First-principles data

According to r2SCAN ΔSCF on r2SCAN+rVV10 geometries, a C atom (in C6H18N3Ti; bonded to 3 H and N; one of 6 alike) of the adsorbed product of the step Ti(NMe2)4 → Ti(NMe2)3* + NMe2* on bare (111)-oriented nickel surface (θ = 1.20 nm⁻²) (remark: its lab check passed, but had no case like this; the product may have lower forms; the hole is probably overscreened in this small cell; a charge-transfer final state, so the main line may lie higher) has a C 1s core-level binding energy relative to EF (calibrated against one experimental peak) of 286.07 eV.